DFT results

amorphous MgAl2O4, one He atom, at one cell's bottleneck, in a ring of 3 Al, 1 Mg and 4 O atoms, centred 1.68 Å from the nearest atom of the undisturbed glass, closest contact He to Al 1.93 Å
functional: r2SCAN+rVV10
remark: not checked against measurements; a learned potential made the glass
Ea for permeation (highest transition state on the easiest route through the glass vs. the free gas): 1.55 eV
energy barrier for diffusion along the easiest path through the glass (highest point minus lowest-energy site): 1.29 eV
zero-point contribution to the permeation barrier: 0.09 eV

diamond cubic Si (Fd-3m), Bi on Si's site next to interstitial C, net spin 0 μB at charge +1 and 1 μB at charge 0, in a metastable form at charge 0
functional: HISS
remark: such barriers missed their lab check, and real ones can be far lower
non-radiative hole-capture barrier by Marcus theory, starting from charge state 0: 0.97 eV

Mg4/Mo(110), adsorption only, no surface reaction
functional: RPBE
remark: the same calculation in r2SCAN+rVV10 missed its lab check; a larger cell may hold a lower, longer shape
energy of the heaped or upright form relative to the flat-lying form: 1.24 eV

third transition state in the aqueous cleavage of the Si-O bond of Si(OSiH3)(OH)F-OSiH3 (a cluster model of SiO2) by F⁻ with NH4⁺, 3 further explicit waters, etchant at 1 mol/L, its parts already together, associative path; at this point: Si-O breaks
functional: ωB97M-V/SMD//B3LYP-D4
bond order (Wiberg) of the Si–O linkage to the departing fragment: 0.21
IAO-derived charge of the silicon center: 2.00 e
IAO charge on the leaving O: -0.87 e

beta-Ga2O3, Pb_Ga, charge 0, spin 1/2, on the Ga site with 6 O at a mean 2.00 Å, about Cs symmetry, nucleus: O with 2 Ga at 1.83 to 1.93 Å and 1 Pb at 2.20 Å, 2.2 Å from the atom with the most spin, mean of 2 alike
functional: HSE06
remark: this charge is never the stable one
smallest-magnitude principal value of the ¹⁷O hyperfine tensor: -62.2 MHz
oxygen-17 hyperfine interaction tensor eigenvalue with the middle absolute value: -62.4 MHz
oxygen-17 hyperfine interaction tensor eigenvalue farthest from zero: -135 MHz
core spin-polarisation contribution to A_iso(¹⁷O): 19.5 MHz

H interstitial in amorphous In-Sc-O (In:Sc = 5:1), charge state q = -1, hydroxyl with r(O–In) = 2.16, 2.28 Å, r(O–Sc) = 2.33 Å and r(H···O) = 2.02 Å to the next O
functional: r2SCAN
remark: a learned potential made the glass; this method's wavenumbers just missed their lab check
O-H stretching vibration wavenumber without anharmonic correction: 3366 cm-1
O–H bond distance: 0.986 Å
Bader charge on H: 0.60 e

amorphous SiO2 surface with 4.1 OH nm⁻², etch step (*O)2Si(OH)2 + HF(g) → (*O)SiF(OH)2 + *OH (HF breaking the Si-O back bond, with a neighbouring group of the surface as the proton's relay), at one SiO₄ unit with initial-state Si–O distances of 1.60, 1.63, 1.64 and 1.64 Å, lateral cell area 1.45 nm²
functional: ωB97M-V//r2SCAN+rVV10
remark: not checked against measurements; one patch of a glass that a learned potential made; one site of one small amorphous model; the surface is metastable, as it has a lower form
adsorption energy E_ads prior to reaction, with negative values for exothermic adsorption: -0.70 eV

SiH4* + F* → SiH3* + HF* over Ru(0001) at an F precoverage of 11.8 per nm², surface cell area 1.02 nm²
functional: harmonic transition-state theory on r2SCAN+rVV10//rev-vdW-DF2
remark: the same calculation in rev-vdW-DF2 missed its lab check on clean surfaces' barriers; an adsorbed state may be short-lived; the barrier may be too high, as the path starts above the reactants' lowest state; only an estimate, as no saddle converged
log10 kb (s⁻¹ per site, unit coverages) at 300 °C: -8.2